## CCHCHCO(a) → CCHCHC(a) + O(a) on the Rh(211) facet
optB88-vdW//rev-vdW-DF2 results
remark: not checked against measurements
reaction energy (each species adsorbed separately): -0.14 eV

## gaseous LaCl3(PH3), name: trichloro(phosphine)lanthanum
ωB97X-D3(BJ) results
zero-point energy: 0.808 eV
lowest harmonic wavenumber: 16 cm-1
highest harmonic wavenumber: 2530 cm-1

## Dy2O3 in Ia-3, Ga on Dy's site, on the 8a site with 6 O neighbours at a mean 2.28 Å
r2SCAN with HSE06 band edges results
highest stable charge: 2 e
lowest stable charge: -2 e

## charge-compensated Al/Ga co-doped polar orthorhombic ZrO₂ (Pca2_1) with Al on 3.12% and Ga on 3.12% of cation sites and vacancies on 1.56% of O sites, cell and ions relaxed to zero stress, single Zr₃₀AlGaO₆₃ SQS cell, single-domain state, 1 along the long axis, 3 along P measured from the fluorite phase
r²SCAN results
remark: not checked against measurements
piezoelectric constant d31: -3.5 pm/V
piezoelectric constant d32: -4.1 pm/V
piezoelectric constant d15: -4.3 pm/V
piezoelectric constant d24: 16.6 pm/V

## ZrCl4 adsorbed on hydroxylated anatase TiO2(001), with 4.7 terminal OH per nm², coverage 0.78 per nm², intact
r2SCAN+rVV10 results
remark: not checked against measurements; the real surface's reconstruction is left out
adsorption energy (negative if bound): -1.87 eV

## SO⁺ + OH + 2e⁻ channel in electron ionization of gas-phase SO(OH)
PBE0-D3(BJ)//ωB97X-D3(BJ) results
remark: not checked against measurements
thermochemical threshold energy at 0 K: 13.39 eV

## bixbyite In2O3 in Ia-3, Al on In's site, on the In site with 6 O neighbours at a mean 2.19 Å, net spin 1 μB at charge +1 and 0 μB at charge 0, in a metastable form at charge 0
HSE06 + one-dimensional multiphonon theory results
remark: the host also self-traps holes; from an extrapolated curve; such values missed their lab check badly, and real capture can be far faster
direct multiphonon capture cross-section at 300 K (hole capture at charge 0): 1.2e-15 cm²
direct multiphonon capture cross-section at 150 K (hole capture at charge 0): 1.4e-15 cm²
direct multiphonon capture cross-section at 450 K (hole capture at charge 0): 1.2e-15 cm²
direct multiphonon capture coefficient at 300 K (hole capture at charge 0): 6.5e-09 cm³/s
activation energy of the capture cross-section near 300 K (hole capture at charge 0): 0.00 eV

## [Ce(H₂O)₈]³⁺(aq) + Cl⁻(aq) ⇌ [CeCl(H₂O)₇]²⁺(aq) + H₂O
r2SCAN-D4/SMD//B3LYP-D4 with no outer waters results
remark: the same calculation in ωB97M-V/SMD missed its lab check; the method's mean absolute error on like measurements is 8.8 log units; Ce's f orbital was held fixed, which can move it by several kJ/mol
log10 of the binding constant at 25 °C: 6.7

## silicon, Mnᵢ center, charge 0, spin 3/2, about C3v symmetry, nucleus: Si with 4 Si at 2.32 to 2.38 Å and 1 Mn at 2.48 Å, 2.48 Å from the atom with the most spin
HSE results
remark: the isotropic part lacks core polarization
principal ²⁹Si hyperfine value (smallest in size): 3.62 MHz
principal ²⁹Si hyperfine value (middle in size): 3.62 MHz
principal ²⁹Si hyperfine value (largest in size): 7.44 MHz

## amorphous InGaZnO4 (cooled at 3 K/ps), O atom (bonded to 1 In, 1 Ga and 1 Zn; to 2 In, 1 Ga and 1 Zn without the defect; 3.06 Å from the defect) at interstitial H (charge +1; as a hydroxyl; nearest metals Ga at 2.3 Å, In at 2.5 Å, In at 2.8 Å, In at 3.1 Å and Zn at 3.2 Å)
r²SCAN results
remark: not checked against measurements; a learned potential made the glass; without the cell's charged background, about 0.2 eV higher per unit of positive charge; with the core hole its sign may differ
initial-state O 1s binding-energy shift (relative to its element's mean in the defect-free film): -0.12 eV
initial-state O 1s binding-energy shift (relative to the same atom without the defect): -0.30 eV

## Ni in place of one Si atom 0.6 Å below the Ni-terminated δ-Ni2Si(100) surface, indexed with b < a < c
rev-vdW-DF2 results
remark: this method missed its lab check on pure metals; the clean slab may be magnetic
substitution energy (Ni taken from ferromagnetic solid Ni, Si returned to solid Si): 2.07 eV

## beta-gallium oxide in C2/m, no. 12, Cr_{Ga} center, Ga(oct) site, charge-neutral, spin S = 3/2, N_def = 1×10²⁶ m⁻³
HSE06 (partly with r2SCAN force constants) + T-matrix and Boltzmann transport results
remark: the same calculation in r2SCAN missed its lab check; leaves out scattering by the defect's spin or reorientation
mean phonon-defect scattering rate (1.5 THz): 0.22 ns⁻¹
mean phonon-defect scattering rate (2 THz): 0.89 ns⁻¹
mean phonon-defect scattering rate (3 THz): 3.1 ns⁻¹
mean phonon-defect scattering rate (4 THz): 17 ns⁻¹
mean phonon-defect scattering rate (6 THz): 40 ns⁻¹

## CHCHCH adsorbed on Si-terminated IrSi(011) (axes b < a < c)
rev-vdW-DF2 results
net Bader charge on the adsorbate: -1.41 e
work function change on adsorption (one adsorbate per 1.57 nm²): -0.17 eV
highest harmonic wavenumber of the adsorbate: 3072 cm-1

## the gas-phase reaction Se(NCO)2 → Se(NCO) + NCO
a collision-limit estimate on PBE0-D3(BJ) results
remark: not checked against measurements
log10 of an upper bound on the high-pressure rate constant in s⁻¹ (200 °C): -9.6
log10 of an upper bound on the high-pressure rate constant in s⁻¹ (300 °C): -4.8
log10 of an upper bound on the high-pressure rate constant in s⁻¹ (400 °C): -1.4

## 0.25 ML O(fcc)/Ir(111)-(2×2), Cl atom (in Cl2P; bonded to P) of reacted PCl3 (split into Cl2P (on Ir and O) and Cl (on Ir)), coverage = 0.98/nm2
PBEsol ΔSCF on r2SCAN+rVV10 geometries results
remark: its lab check passed, but had no case like this; other products may be lower
core-level Cl 2p3/2 binding energy (from the Fermi level, calibrated to one measured line): 199.05 eV

## Ru(0001) surface with a 1/4 ML p(2×2) oxygen adlayer in hcp hollow sites, surface Ru atom (bonded to H and 9 Ru; 1.2 Å below the adsorbate-free surface's top heavy atom) beside intact adsorbed SiMe3(NMe2), coverage = 0.99/nm2
r2SCAN+rVV10 results
bond length Ru-H: 2.05 Å
shortest bond length Ru-Ru: 2.57 Å
longest bond length Ru-Ru: 2.73 Å

## gas-phase ligand-exchange reaction TaCl₅ + SiH(CH₃)₃ → TaHCl₄ + SiCl(CH₃)₃
ωB97M-V//ωB97X-D3(BJ) results
remark: not checked against measurements
reaction enthalpy at 298 K: 0.4 kJ/mol
Gibbs energy of reaction at 100 °C and 1 bar: -4.8 kJ/mol
Gibbs energy of reaction at 200 °C and 1 bar: -6.4 kJ/mol
Gibbs energy of reaction at 300 °C and 1 bar: -8.1 kJ/mol
Gibbs energy of reaction at 400 °C and 1 bar: -9.8 kJ/mol

## clean Cu(100) surface after uptake of 3.9 Cl atoms/nm², cell area 1.01 nm²
r2SCAN+rVV10 results
mean Bader charge before the modification (surface Cu bonded to 1 Cl of the added atoms): -0.02 e
mean Bader charge after the modification (surface Cu bonded to 1 Cl of the added atoms): 0.13 e
mean length of the intact back bonds to Cu before the modification (surface Cu bonded to 1 Cl of the added atoms): 2.499 Å
mean length of the intact back bonds to Cu after the modification (surface Cu bonded to 1 Cl of the added atoms): 2.509 Å

## reaction of adsorbed Mo(NH)I with adsorbed H to produce adsorbed Mo(NH) and HI on the Mo/N-terminated (001) surface of β-Mo₂N
optB88-vdW//rev-vdW-DF2 results
remark: this method puts whole depositions too far uphill; the program warned about an electronic state
reaction energy (each species adsorbed separately): 2.60 eV

## In-Zn-O in the amorphous phase (In:Zn at. ratio 2:1), O atom (bonded to 3 In and 1 Zn; 2.89 Å from the defect) at interstitial H (charge -1; as H on metal; nearest metals In at 1.9 Å, In at 2.1 Å, In at 3.6 Å, In at 3.7 Å and In at 3.8 Å)
LAK on r2SCAN geometries results
remark: such values missed their lab check; a learned potential made the glass; usually not the lowest form at this charge; the sign means little, as η is near 1
quadrupole coupling C_Q of ¹⁷O: -2.70 MHz

## electron-induced dipolar dissociation of gaseous SeO₂Cl into O⁻ and SeOCl⁺
B2GP-PLYP-D3(BJ)//ωB97X-D3(BJ) results
remark: not checked against measurements
thermochemical threshold energy at 0 K: 10.41 eV

## Er-substituted wurtzite AlN (25% cation-site substitution), single-domain, fully relaxed Al₃₆Er₁₂N₄₈ supercell, one special quasi-random structure
HSE results
remark: not checked against measurements
piezoelectric constant e33: 1.93 C/m²
piezoelectric constant e31: -0.73 C/m²
piezoelectric constant e15: -0.36 C/m²
piezoelectric constant e31,f of a clamped film: -1.62 C/m²

## S on Ga's site in free-standing monolayer GaS
dielectric-dependent range-separated hybrid r2SCAN results
remark: such values missed their lab check
transition level above valence band (+1/0): 1.07 eV
transition level below conduction band (+1/0): 3.22 eV
transition level relative to the vacuum level (+1/0): -6.26 eV
transition level above valence band (0/-1): 1.73 eV
transition level below conduction band (0/-1): 2.56 eV
transition level relative to the vacuum level (0/-1): -5.60 eV

## reaction Pt(MeCp)(CH3)* → Pt(MeCp)* + CH3* on Pt(111)
optB88-vdW//rev-vdW-DF2 results
remark: this method puts whole depositions too far uphill
reaction energy (each species adsorbed separately): -0.15 eV